Computed values

Formula; Space group; Case; Method; D(E) averaged from about 0.4 eV below to about 0.4 eV above E_F [states/eV per atom]
TiMoCS; P-6m2; -; PBEsol; 0.494
trigonal BaSi2; P-3m1; -; PBE; 0.330
hexagonal LaRu₃B₂; No. 191; chlorine-on-boron substitution (Cl_B), sublattice concentration 1/12; r2SCAN+rVV10; 0.607
AgCu2Al; P3m1; neutral Cu-on-Al antisite, 36-atom cell; r2SCAN; 0.308